1. densified amorphous SiO2, one HCl molecule, at one cell's bottleneck, in a ring of 10 Si and 10 O atoms, centred 2.08 Å from the nearest atom of the undisturbed glass, closest contact H to O 1.97 Å: r2SCAN on r2SCAN+rVV10 geometries (remark: not checked against measurements; the glass is a bond-switching model; for the intact gas, which may also react with the glass) activation energy for permeation, from the gas phase to the top of the easiest path through the glass 1.96 eV, Ea for diffusion (highest transition state on the easiest route through the glass vs. the most stable site) 2.10 eV
2. amorphous organosilicate dielectric (SiCOH) averaging 0.67 methyl groups per silicon atom (simulated as Si27C18O45H54), one Cl2 molecule, at the bottleneck of one simulation cell, centered 1.84 Å from the nearest atom of the unperturbed glass, shortest guest–host contact Cl···H 2.53 Å: PBE0-D3(BJ) on r2SCAN+rVV10 geometries (remark: not checked against measurements; the glass is a bond-switching model; for the intact gas, which may also react with the glass; a lower path may be missing) activation energy for permeation, from the gas phase to the top of the easiest path through the glass 0.40 eV, Ea for diffusion (highest transition state on the easiest route through the glass vs. the most stable site) 0.82 eV